Calculated properties

[r2SCAN+SOC] BaPdZn2 (R3m), Zn-site Ga (site 2 of 2), on 1 of 16 sublattice sites: ΔE_sub = -0.28 eV
[TM] AlB4N4P (Cm): m_e* = 0.37 m_0
[MS1] ordered Hf0.75Zr0.25Se3 (Cm) (remark: doubtful: it includes the strain energy of another functional's geometry): E_f = -1.06 eV per atom
[SevenNet-0 (machine-learned potential)] CaScCuS2Te (Cmcm), neutral Cu vacancy, supercell size: 36 atoms, reference: pure elements: energy of formation = 0.37 eV
[DFT (r2SCAN)] orthorhombic MnNiGe (010), thickness t = 7.3 Å: spin polarisation of the electronic states near the Fermi level = 0.93 %, highest spin magnetic moment among all atomic sites = 4.138 Bohr magnetons
[hybrid DFT (HSE06)] Pd3Au3Cu2 (Immm): computed VBM–CBM gap = 0.00 eV
[HISS] Pd2CuAs (Fm-3m), neutral Cu-on-As antisite, 32-atom simulation cell: DOS near E_F (about ±0.4 eV) = 0.296 states/eV per atom
[MS0] CoAl2TeO8 (Cmmm): highest spin magnetic moment among all atomic sites = 0.578 Bohr magnetons
[DFT (r2SCAN)] AuAg2InSn (Fmm2): a = 4.862 angstrom, lattice parameter b = 4.852 angstrom, lattice parameter c = 17.70 angstrom, calculated density = 10.28 g/cm³, average distance from each atom to its closest neighbor = 2.897 angstrom, average distance between In and its 10 nearest neighbours = 3.227 angstrom
[hybrid DFT (HSE06)] RuRh7 (Fm-3m), neutral Ru-on-Rh antisite (next to 12 Rh), in the rhodium-rich limit, using a cell of 32 atoms (remark: doubtful: it includes the strain energy of another functional's geometry): energy of formation = -0.19 eV
[r2SCAN+D3(BJ)-ATM+SOC] MnP-type ZrTe (110), thickness t = 10.0 Å (remark: doubtful: it includes the strain energy of another functional's geometry): γ_surf = 1.35 J m⁻²
[SevenNet-l3i5 (machine-learned potential)] Au9In3BiSb2 (R3): E_f = -0.10 eV per atom
[hybrid DFT (HSE06)] HfZrN (P2/m): atomic volume = 15.9 Å^3/atom
[SevenNet-l3i5 (machine-learned potential)] Pt2Ni5 (I4/mmm): min. optical phonon freq. at Γ (imag. as negative) = 40.44 cm⁻¹
[DFT (PBEsol)] Cs2HfBrCl4I (I4mm): ε_∞ (isotropic average) = 3.286, long-wavelength refractive index n_∞ averaged over polarisation directions = 1.813, optical birefringence (extraordinary minus ordinary) = 0.057
[r2SCAN+SOC] Au12AgIn3 (Amm2), neutral Au vacancy (site 2 of 6), 32-atom simulation cell: DOS near E_F (about ±0.4 eV) = 0.306 states/eV per atom
[hybrid DFT (HSE06)] PbCdOCl2 (P2_1/c), neutral Cl vacancy (2-fold site), 40-atom simulation cell: average nearest-neighbor outward relaxation at the defect site = -0.166 angstrom, largest atomic shift in the host crystal = 0.334 angstrom
[DFT (LDA)] Ga5NP4 (I-4): computed VBM–CBM gap = 1.32 eV
[r2SCAN+rVV10] Fe4Pt3Pd2 (001) (C2/m), thickness t = 7.7 Å: γ_surf = 2.42 J m⁻²
[HISS] LuBiO4 (001) (P2/c), thickness t = 8.1 Å: computed VBM–CBM gap = 3.19 eV
[DFT (r2SCAN)] half-Heusler TiPtGe (F-43m), Ge-site Br, on 1 of 8 sublattice sites: ΔE_sub = 3.85 eV
[DFT (PBEsol)] KAuS3 (001) (C2/c), thickness t = 6.9 Å: CBM depth below vacuum = 3.08 eV
[MACE-MPA-0 (machine-learned potential)] LaTa4O12 (Im-3m), neutral La interstitial, 34-atom cell, from the pure elements: energy of formation = -9.83 eV
[rVV10] ordered Hf0.8Zr0.2S0.2Te1.8 (Cm), 2D sheet, 1-layer: cleavage energy = 0.40 J m⁻²